Simulation summary

Cr5B6 (space group Cmmm) was studied in DFT (PBEsol), where its G-modulus equals 229 GPa and its Young's modulus E equals 554 GPa.
orthorhombic Ti₂NbC₃ (space group Pnma, orthorhombic) was studied in r2SCAN meta-GGA, where its G-modulus equals 210 GPa and its Young's modulus E equals 505 GPa.
Rb2CaHf3O8 (space group R-3m) was studied in r2SCAN meta-GGA, where its G-modulus equals 36 GPa and its Young's modulus E equals 92 GPa.
Zr12O13 (space group C2) was studied in r2SCAN meta-GGA, where its G-modulus equals 127 GPa and its Young's modulus E equals 317 GPa.
Within r2SCAN+rVV10, hexagonal TeO₃ (tellurium trioxide) (space group P6₃22, hexagonal) is found to have a G-modulus of 120 GPa and a Young's modulus E of 290 GPa.
orthorhombic lanthanum gallate (space group Pnma, orthorhombic) was studied in r2SCAN meta-GGA, where its G-modulus equals 89 GPa and its Young's modulus E equals 229 GPa.
2H-barium nickelate was studied in r2SCAN meta-GGA, where its G-modulus equals 29.4 GPa and its Young's modulus E equals 80.3 GPa.
Within r2SCAN meta-GGA, cubic SiO₂ (silica) (space group I4̄3m, cubic) is found to have a G-modulus of 24 GPa and a Young's modulus E of 51 GPa. When SiO2 (amorphous, fused quartz) is measured, the shear modulus is 31.2 GPa (298 K). When SiO2 (amorphous, vitreous) is measured, the Young's modulus is 73 GPa (298 K).
Within r2SCAN meta-GGA, rock-salt HfN (space group Fm-3m) is found to have a G-modulus of 164 GPa and a Young's modulus E of 413 GPa. Measurements on it find a shear modulus of 202 GPa (cubic) and a Young's modulus of 530 GPa (fcc).
cubic Mo₂Ni₃P (space group P4₃32, cubic) was studied in r2SCAN meta-GGA, where its G-modulus equals 118 GPa and its Young's modulus E equals 309 GPa.
triclinic Ca₃MgHf₃ZrO₁₂ (space group P1, triclinic) was studied in r2SCAN meta-GGA, where its G-modulus equals 93 GPa and its Young's modulus E equals 237 GPa.
Within r2SCAN meta-GGA, orthorhombic ordered In₀.₅Al₀.₅N (space group Pna2₁, orthorhombic) is found to have a G-modulus of 90 GPa and a Young's modulus E of 230 GPa.
tetragonal Ba₃TiO₅ (space group I4/mcm, tetragonal) was studied in r2SCAN meta-GGA, where its G-modulus equals 38 GPa and its Young's modulus E equals 98 GPa.
Mg4Zn4TeSe5S2 (space group I-42m) was studied in r2SCAN meta-GGA, where its G-modulus equals 23 GPa and its Young's modulus E equals 62 GPa.
TaWC2 (space group P-6m2) was studied in r2SCAN meta-GGA, where its G-modulus equals 220 GPa and its Young's modulus E equals 544 GPa.
cubic Ti₆AuIn (space group Pm3̄, cubic) was studied in r2SCAN meta-GGA, where its G-modulus equals 72 GPa and its Young's modulus E equals 181 GPa.